1. LiCdI3 (space group C2/m): PET-MAD-S 1.6+D3(BJ) (machine-learned potential) (remark: without LO-TO splitting) ω_max(Γ) 268 cm⁻¹
2. Ni2PtFe9 (space group #123), aluminum dopant on an iron site (Al_Fe) (next to 8 Fe), 1 out of 18: DFT-PBEsol D(E) averaged from about 0.4 eV below to about 0.4 eV above EF 1.305 states/eV per atom, spin polarization near the Fermi level -3.98 %, largest local magnetic moment (spin contribution) 2.581 μB
3. Zr2S3 (space group R-3), (11-20) surface, 12.3 Å film: DFT (LDA) D(E) averaged from about 0.2 eV below to about 0.2 eV above EF 0.421 states/eV per atom
4. Ir3PtNi4Si8 (space group Pm), neutral Ni interstitial, 32-atom cell, from the pure elements: DFT-r2SCAN defect formation enthalpy ΔHf 0.28 eV
5. VO2(R), cobalt dopant on a vanadium site (Co_V), 12.5% Co doping: MS1 D(E) averaged from about 0.4 eV below to about 0.4 eV above EF 0.299 states/eV per atom, spin polarization near the Fermi level 92.92 %, total magnetization of the cell 6 μB, largest local magnetic moment (spin contribution) 1.025 μB
6. Al3CuIr2Hf3 (space group #189), (10-10)-oriented surface, slab thickness = 6.2 Å: DFT-PBEsol specific surface energy 2.38 J/m^2
7. NiBiSe (space group P213), (001) surface, 12.3 Å film: HISS vacuum work function 4.81 eV
8. AlZr2Sc (space group #123): HISS D(E) averaged from about 0.4 eV below to about 0.4 eV above EF 0.846 states/eV per atom
9. Au3Nb13 (space group #47), neutral niobium vacancy (V_Nb) (site 4 of 6), supercell of 32 atoms: DFT-r2SCAN D(E) averaged from about 0.4 eV below to about 0.4 eV above EF 0.998 states/eV per atom
10. Zn2Cd3SeTe4 (space group #160), (11-20)-oriented surface, slab thickness = 4.4 Å: DFT-HSE06 theoretical VBM–CBM gap 2.86 eV
11. AgBaP (space group #194), (11-20)-oriented surface, slab thickness = 11.1 Å: SevenNet-l3i5 (machine-learned potential) specific surface energy 0.60 J/m^2
12. WZnO4 (space group #13), selenium dopant on an oxygen site (Se_O) (2-fold site), 1 out of 16: DFT-r2SCAN unit-cell parameter a 4.825 Å, lattice constant b 7.236 Å, unit-cell parameter c 4.797 Å, average distance from the impurity site to its closest neighbour 2.357 Å, atomic volume change ΔΩ/Ω0 26.90 %
13. InCu3Ag (space group #2), (001)-oriented surface, slab thickness = 18.2 Å: DFT-r2SCAN vacuum work function 4.43 eV
14. AlB2-type YB2, chromium dopant on an yttrium site (Cr_Y), 1 out of 8: PBEsol+SOC D(E) averaged from about 0.4 eV below to about 0.4 eV above EF 0.304 states/eV per atom, total magnetization of the cell 0.975 μB, largest local magnetic moment (spin contribution) 1.438 μB, magnitude of the largest atomic orbital magnetic moment 0.002 μB
15. MgFe4Sn6 (space group I-42m), (100) surface, 9.8 Å film: DFT-HSE06 vacuum work function 4.19 eV
16. Ag2PdCr (space group #123): LDA (VWN) total magnetic moment per atom 1.06 Bohr magnetons per atom
17. Ga2CoZr (space group #63), neutral interstitial nitrogen (N_i), 32-atom cell, chemical potentials of the pure elements: r2SCAN+rVV10 (remark: doubtful: it includes the strain energy of another functional's geometry) defect formation enthalpy ΔHf 0.03 eV
18. WAlO4 (space group Cmmm), Lu substituting for W, 12.5% Lu: DFT-r2SCAN D(E) averaged from about 0.4 eV below to about 0.4 eV above EF 0.051 states/eV per atom
19. CdPb2SeTe2 (space group #12): DFT-PBEsol E_f -0.37 eV atom⁻¹
20. Sc5SiSe3S (space group #8): MS1 D(E) averaged from about 0.4 eV below to about 0.4 eV above EF 0.435 states/eV per atom
21. Ag2H2F5 (space group #71), (010)-oriented surface, slab thickness = 9.6 Å: r2SCAN+SOC D(E) averaged from about 0.2 eV below to about 0.2 eV above EF 0.565 states/eV per atom
22. GaRh6Hf (space group #123), neutral rhodium on the hafnium site (Rh_Hf), supercell of 32 atoms: r2SCAN+D3(BJ)-ATM D(E) averaged from about 0.4 eV below to about 0.4 eV above EF 0.874 states/eV per atom
23. NdNaO2 (space group #141), (001)-oriented surface, slab thickness = 5.3 Å: DFT-PBEsol average distance from each atom to its closest neighbor 2.291 Å, distance between the top and bottom atomic planes of the slab 2.873 Å, shortest interatomic distance d_min 2.229 Å
24. Sn3Te (space group #123): r2SCAN+D3(BJ) D(E) averaged from about 0.4 eV below to about 0.4 eV above EF 0.407 states/eV per atom
25. beta-NaFeO2-type CdGeN2, (010)-oriented surface, slab thickness = 13.7 Å: TASK ionisation energy 5.64 eV
26. Ga3NiRu2Zr3 (space group #189), (10-10)-oriented surface, slab thickness = 12.3 Å: PET-OMat-S (machine-learned potential) specific surface energy 1.78 J/m^2
27. MgZr4Cu (space group P4/mmm), Au substituting for Mg, 1 in 4: BLYP (remark: doubtful: it includes the strain energy of another functional's geometry) ΔE_sub -1.12 eV
28. SnPtTe (space group #29): PET-OMAD-S (machine-learned potential) bulk modulus B0 102 GPa
29. MnTiO4 (space group #14), neutral titanium vacancy (V_Ti), 36-atom cell, chemical potentials of the pure elements: vdW-DF-C09 (remark: doubtful: it includes the strain energy of another functional's geometry) defect formation enthalpy ΔHf 12.22 eV
30. Rh2PrSi2 (space group #139), (100)-oriented surface, slab thickness = 4.0 Å: PBEsol+U D(E) averaged from about 0.2 eV below to about 0.2 eV above EF 0.729 states/eV per atom, spin polarization near the Fermi level 10.75 %, largest local magnetic moment (spin contribution) 1.959 μB
31. Ni2MoSi3 (space group #160): mTASK D(E) averaged from about 0.2 eV below to about 0.2 eV above EF 0.420 states/eV per atom
32. InCuAg2S4 (space group #82): DFT-PBEsol softest optical mode frequency at q = 0 (negative if unstable) 52.47 cm⁻¹